With PET-MAD-S 1.6 (machine-learned potential), we obtain for tetragonal MoCo₂Ti in I4̄m2 (under 10 GPa pressure) a relative enthalpy ΔH vs. the I4/mmm polymorph of 87.70 meV/atom.

With HSE06+BSE, we obtain for monoclinic BaSiP₂O₈ in C2/m (biaxial ε∥ = -2.4%, (001) plane) a refractive index at λ = 589 nm from the Bethe–Salpeter equation of 1.727.

Calculations on trigonal Ga₃PBiSb in P3m1 with DFT-LDA yield a volume of 26 Å^3/atom.

Calculations on VWB2 in Amm2 with r2SCAN+rVV10 yield a N(E) within ~0.2 eV of EF of 0.423 states/eV per atom and a mean Fermi speed of 4.856 10⁵ m/s.